Crystal; Symmetry; Case; Method; E_vac − E_CBM [eV]; experiment
(110)-oriented 3C-carborundum surface; F-43m; hydrogen-terminated film, 4.6 Å thick; PBE0@PBE; 1.83; -
MgSnSb2; R3m; (11-20) surface, 9.3 Å film; DFT-PBEsol; 4.50; -
huanzalaite (magnesium tungsten oxide); -; (001)-oriented surface, film thickness 7.4 Å; DFT-PBEsol; 4.12; -
tantalum niobium oxide TaNbO5; Pmn2_1; (100)-oriented surface, film thickness 9.6 Å; DFT-PBEsol; 4.11; -
TiO2 (titania); Pnma; (010)-oriented surface, film thickness 3.7 Å; DFT (LDA); 4.63; TiO2 (phase not stated): electron affinity = 3.9 eV
(010)-oriented TiGeO4 surface; Cmmm; film thickness 12.9 Å; DFT-PBEsol; 6.46; -
wurtzite InAs; P63mc; (10-10) surface, 15.1 Å film; RPBE; 4.21; InAs (cubic, F-43m): electron affinity = 4.9 eV
In2GaP2As; Imm2; (010) surface, 12.3 Å film; HSE06@PBE; 3.77; -
(001)-oriented ordered Ge0.5Sn0.5O2 surface; P2_1/c; film thickness 7.7 Å; HSE06@PBE; 5.83; -
Mg3SSeTe; P3m1; (11-20) surface, 8.6 Å film; PBE0@PBE; 2.84; -
Lu2Se3 (lutetium sesquiselenide); Immm; (010)-oriented surface, film thickness 11.0 Å; PBE0@PBE; 3.38; -
ilmenite-type NaNbO3; R-3; (10-11) surface, 4.4 Å film; DFT-PBEsol; 2.63; -